Simulation summary

NiPdPt2Zr4 (P1, No. 1) | PET-OMat-S (machine-learned potential) | volume: 18.6 Å³/atom
Cd2Cs4Mg2PSb3 (Fmm2, No. 42), at 1.5 gigapascals | HSE06 | volume: 33.0 Å³/atom